PW91 gives C2SiTi (P6_3mc, no. 186) an electron effective mass of 0.38 m0.

optB88-vdW gives PtS4Sn (C2/m, no. 12) ((001) biaxial strain, ε = +1.5%) an electron effective mass of 0.44 m0.